DFT results

When HgZn7S7Te [Pm] is calculated with hybrid DFT (HSE06) (remark: doubtful: it includes the strain energy of another functional's geometry), the enthalpy of formation is -0.77 eV/atom.